First-principles data

r²SCAN+rVV10 gives glassy Ge31Ga11Se48Te10 (remark: a learned potential made the glass) an average Born effective charge of Ga of 2.44 e, an average Born effective charge of Ge of 2.25 e, an average Born effective charge of Se of -1.76 e and an average Born effective charge of Te of -1.23 e.

r²SCAN predicts that melt-quenched amorphous Fe77Si12Zr11 (remark: a learned potential made the glass; this method failed its lab check) has a κL(300 K) of 0.78 W/m-K.

r²SCAN predicts that amorphous La69Hf18Si13 oxide (remark: a learned potential made the glass) has a low-frequency dielectric constant of 21.380.

a learned potential gives amorphous Si79Sc21 oxide a mass per unit volume of 2.425 g/cc, an atom density of 68.252 atoms/nm³ and an average cation coordination number of 4.247.